Calculated properties

* gallium nitride, Sr dopant on a Ga site (Sr<sub>Ga</sub>), -1 charge state, 1 × 10²⁰ defects per cm³, excluding phonon scattering by free carriers: HSE06 (partly with r2SCAN force constants) + T-matrix and Boltzmann transport (remark: the same calculation in r2SCAN missed its lab check on dopants that give free carriers; the defect's scattering is probably a little low; from a small supercell, whose images affect the defect strongly) mean phonon-defect scattering rate (1 THz) 0.30 ns⁻¹, mean phonon-defect scattering rate (1.5 THz) 2.0 ns⁻¹, mean phonon-defect scattering rate (2 THz) 11 ns⁻¹, mean phonon-defect scattering rate (3 THz) 250 ns⁻¹, mean phonon-defect scattering rate (4 THz) 70 ns⁻¹, mean phonon-defect scattering rate (6 THz) 45 ns⁻¹
* amorphous SiO<sub>2</sub> with 4.1×10¹⁴ OH/cm², imidazole adsorbed, 1.45 nm² surface unit cell: r2SCAN+rVV10 (remark: not checked against measurements; one patch of a glass that a learned potential made; the slab has a lower form) molecular adsorption energy (negative if bound) -1.29 eV